According to PBE0-D3(BJ)/SMD//B3LYP-D4, the aqueous cleavage of the Sn-O bond of Sn(OH)3-OGa(OH)2(H2O) (a cluster model of an oxide of In, Ga, Zn or Sn, such as IGZO or ITO) by HCl (3 further explicit waters, etchant at 1 mol/L, its parts already together, a path on which the metal first binds the new group) (remark: this method missed its lab check; includes the metal's uptake of water; the metal may hold too few waters; forms with a further bridge, which can be much lower, were left out) has a ΔG<sub>PC</sub> relative to isolated reactants (T = 25 °C) of -73.5 kJ mol⁻¹.

According to LC-ωPBE-D3(BJ)/SMD//B3LYP-D4, the aqueous cleavage of the Si-N bond of Si(NH2)2-NH in the ring Si(NH2)2NH(SiH2NH)2 (a cluster model of silicon nitride) by F⁻ (3 further explicit waters, etchant at 1 mol/L, associative path) (remark: this method missed its lab check) has a ΔG<sub>PC</sub> relative to isolated reactants (T = 25 °C) of 8.8 kJ mol⁻¹.

At the PBE0-D3(BJ)/SMD//B3LYP-D4 level, Si-Si bond cleavage in Si(SiH<sub>3</sub>)(OH)F-SiH<sub>3</sub> (a cluster model of silicon) by HF<sub>2</sub>⁻ in aqueous solution (3 further explicit waters, etchant at 1 mol/L, associative path) (remark: this method missed its lab check) shows a ΔG<sub>PC</sub> relative to isolated reactants (T = 25 °C) of -102.2 kJ mol⁻¹.

At the r²SCAN-D4/SMD//B3LYP-D4 level, the aqueous Ga(OH)<sub>2</sub>(H<sub>2</sub>O)-AsH<sub>2</sub> + H<sub>2</sub>SO<sub>4</sub> reaction (Ga–As cleavage, GaAs cluster model) (3 further explicit waters, etchant at 1 mol/L, its parts already together, a path on which the metal first binds the new group) (remark: this method missed its lab check; includes the metal's uptake of water; the metal may hold too few waters) shows a ΔG<sub>PC</sub> relative to isolated reactants (T = 25 °C) of -41.0 kJ mol⁻¹.

According to PBE0-D3(BJ)/SMD//B3LYP-D4, SiF<sub>3</sub>–OSi(OH)<sub>3</sub> + H2O (aqueous Si–O cleavage assisted by H<sub>2</sub>SO<sub>4</sub>, SiO<sub>2</sub> cluster model) (3 further explicit waters, etchant at 1 mol/L, its parts already together, associative path) (remark: this method missed its lab check) has a ΔG<sub>PC</sub> relative to isolated reactants (T = 25 °C) of 32.8 kJ mol⁻¹.

According to LC-ωPBE-D3(BJ)/SMD//B3LYP-D4, the aqueous cleavage of the Al-O bond of Al(OH)2(H2O)-OSi(OH)3 (a cluster model of a silicate of Al) by HO2⁻ (keeping its O-O bond) (3 further explicit waters, etchant at 1 mol/L, a path on which the metal first binds the new group) (remark: this method missed its lab check; includes the metal's uptake of water; the metal may hold too few waters; forms with a further bridge, which can be much lower, were left out) has a ΔG<sub>PC</sub> relative to isolated reactants (T = 25 °C) of -35.8 kJ mol⁻¹.

At the ωB97M-V/C-PCM//B3LYP-D4 level, the aqueous cleavage of the Ga-O bond of Ga(OH)2(H2O)-OIn(OH)2(H2O) (a cluster model of an oxide of In, Ga, Zn or Sn, such as IGZO or ITO) by oxalic acid (3 further explicit waters, etchant at 1 mol/L, a path on which the metal first binds the new group) (remark: this method missed its lab check; includes the metal's uptake of water; the metal may hold too few waters; forms with a further bridge, which can be much lower, were left out) shows a ΔG<sub>PC</sub> relative to isolated reactants (T = 25 °C) of -12.4 kJ mol⁻¹.

According to r²SCAN-D4/SMD//B3LYP-D4, the cleavage of the Al-O bond in Al(OH)<sub>2</sub>(H<sub>2</sub>O)-OSi(OH)<sub>3</sub> (a model cluster for Al silicate) by aqueous HF (3 further explicit waters, etchant at 1 mol/L, a path on which the metal first binds the new group) (remark: this method missed its lab check; includes the metal's uptake of water; the metal may hold too few waters; forms with a further bridge, which can be much lower, were left out) has a ΔG<sub>PC</sub> relative to isolated reactants (T = 25 °C) of -36.5 kJ mol⁻¹.